DFT results

[Zn(C4H4O4)(H2O)5] in aqueous solution (octahedral, singlet, ligand bound by 1 carboxyl O; ligand, in any protonation state: succinate) was studied in B3LYP-D4/C-PCM with 12 explicit outer waters, where its average Zn–O(carboxyl) bond length equals 2.130 angstrom, its average zinc–water bond length equals 2.140 angstrom, its number of hydrogen bonds donated to outer-sphere water molecules equals 7 and its count of accepted hydrogen bonds from outer-sphere water equals 7.